| Compound | System | Method | Remark | TS Ru···C distance (bond cleavage) [angstrom] | Magnitude of the imaginary frequency at the transition state in the rigid-slab approximation [cm⁻¹] | Total net Bader charge of the adsorbed species in the TS geometry [e] | ZPE difference between transition state and initial state [eV] |
|---|---|---|---|---|---|---|---|
| reaction Ru(CH2CHCHCH2)(PhEt)* → Ru(CH2CHCHCH2)* + PhEt* on Ru(0001) precovered with 7.5 H per nm² | 1.59 nm² cell, PhEt: ethylbenzene | rev-vdW-DF2 | the barrier may be far too high, as the path may not begin at the reactant's lowest pose | 2.54 | 98 | -0.29 | -0.02 |
| fragmentation of surface-bound Ru(cyclo[CH2CHCHCHCHCH])(CO)3 into Ru(CO)3 and cyclo[CH2CHCHCHCHCH] adsorbates on aluminum-terminated RuAl(100) | - | rev-vdW-DF2 | - | 2.73 | 96 | -2.62 | -0.02 |